Formula	Space group	Case	Theory	Valence band maximum below the vacuum level [eV]
Ba2Se3	I41md, #109	(110) facet, film thickness 8.6 Å	rev-vdW-DF2	4.68
Cs2SnCl2I2	I4/mmm, #139	(100) facet, film thickness 13.8 Å	PBEsol+D3	4.70
AgAlS2	Pna21, #33	(100) facet, film thickness 13.2 Å	r2SCAN	6.19
inverse perovskite Ba3GeO	Pnma, #62	(100) facet, film thickness 7.5 Å	HSE06	1.91